Calculated properties

Si(100)-(2×1), with one H on each dimer atom, then modified (H replaced by F: 1.7 per nm²), recoil ejection of SiF from the surface, kick along the outward normal to the group SiF as a whole, which has 3 Si-Si bonds to the surface and whose Si lies 1.51 Å below the highest atom, 1.18 nm² cell at 0 K, one trajectory after a recoil of 8.683 eV by r²SCAN molecular dynamics → kinetic energy of the SiF along the normal (at 101.8 fs) 0.99 eV, kinetic energy of the SiF along the normal (at 128.8 fs) 0.71 eV